DFT results

## substitutional Cu on Si sites at the MoSi2(110)/TaN(0001) interface (tetragonal MoSi2, Ta-terminated WC-type TaN), one solute atom per 0.71 nm², matched at 4:9 surface cells, rotated by 0.1°, TaN strained by 2.8% and 2.5%
r²SCAN results
remark: not checked against measurements; an idealized interface, with no sites tried inside the TaN
segregation energy at the most stable site, relative to a substitutional site in bulk MoSi2 (negative = favorable segregation): -1.07 eV

## C on the Si site at the tetragonal MoSi2(110)/Ru(0001) coincidence interface, one solute atom per 1.24 nm², matched at 7:19 surface cells, rotated by 4.2°, Ru strained by 1.6% and 1.3%
RPBE results
remark: not checked against measurements; an idealized interface, with no sites tried inside the Ru; the solute relaxes over 1 Å off that site
segregation energy at the most stable site, relative to a substitutional site in bulk MoSi2 (negative = favorable segregation): -1.41 eV

## substitutional Co on an Mo site at the coincidence interface between tetragonal MoSi2(110) and Si-terminated cubic 3C-SiC(111), substituting for Mo 1.4 Å from the interface plane, one solute atom per 0.71 nm², matched at 4:9 surface cells, rotated by 0.1°, SiC strained by -2% and -2.3%
r²SCAN results
remark: not checked against measurements; an idealized interface, with no sites tried inside the SiC
segregation energy from substitutional solution in the MoSi2 bulk (negative when the solute is bound): -1.97 eV

## Sb on the Si site at the tetragonal MoSi2(110)/TiN(001) coincidence interface, one solute atom per 1.06 nm², matched at 6:12 surface cells, rotated by 1.7°, TiN strained by 2.7% and -3.8%
RPBE results
remark: not checked against measurements; an idealized interface, with no sites tried inside the TiN
segregation energy at the most stable site, relative to a substitutional site in bulk MoSi2 (negative = favorable segregation): -1.02 eV

## Cl substituting for Mo at the coincidence interface of tetragonal MoSi2(110) with two sheets of graphene, one solute atom per 0.71 nm², matched at 4:13 surface cells, rotated by 13.9°, graphene strained by 2.1% and 1.8%
rev-vdW-DF2 results
remark: not checked against measurements; an idealized interface, with no sites tried inside the graphene; the solute relaxes over 1 Å off that site
segregation energy at the most stable site, relative to a substitutional site in bulk MoSi2 (negative = favorable segregation): -5.04 eV